- CaCd2SSe2 [Imm2, orthorhombic]: PET-OMat-S (machine-learned potential) (remark: without LO-TO splitting) maximum zone-center phonon frequency (no LO-TO splitting) 267 1/cm
- Ru3Ni [P4/mmm, tetragonal]: PET-OMat-S (machine-learned potential) (remark: without LO-TO splitting) maximum zone-center phonon frequency (no LO-TO splitting) 233 1/cm